| crystal | symmetry | method | calculated band-gap energy [eV] | experiment |
|---|---|---|---|---|
| Rb4K2BiSb | P-6m2 | hybrid DFT (HSE06) | 0.6 | - |
| Li2MnV(PO4)2 | P2_1/m | hybrid DFT (HSE06) | 3.8 | - |
| La2Pt3InSn4 | P-4m2 | DFT (r2SCAN) | 0.0 | - |
| Ba2MnZrS6 | P2_1/c | hybrid DFT (HSE06) | 0.1 | - |
| C16H15FO4 | P-1 | hybrid DFT (HSE06) | 3.3 | - |
| Sr2Au7Sb | P-4m2 | DFT (r2SCAN) | 0.0 | - |
| Rb2NaBi | P6_3/mmc | hybrid DFT (HSE06) | 0.4 | - |
| NiCr3S6 | R-3 | hybrid DFT (HSE06) | 0.0 | - |
| YAgTeS | R-3m | hybrid DFT (HSE06) | 2.2 | - |
| CsBaMoF6 | Imma | hybrid DFT (HSE06) | 3.7 | - |
| SnP2O6 | P2_1/c | hybrid DFT (HSE06) | 5.5 | - |
| gamma-InSe | - | hybrid DFT (HSE06) | 1.1 | band gap = 1.25 eV (γ, single crystal, 298 K, PL peak energy, exfoliated multilayer flake about 20 nm thick, photoluminescence) |
| Ra2YCo3O7 | P2/m | r2SCAN+U | 0.0 | - |
| ordered MnI1.5Br1.5 | Pm | hybrid DFT (HSE06) | 0.0 | - |
| Cs4Re6S13 | C2/c | hybrid DFT (HSE06) | 2.2 | - |
| Cs2SeI4 | I4/mmm | r2SCAN+rVV10 | 1.7 | - |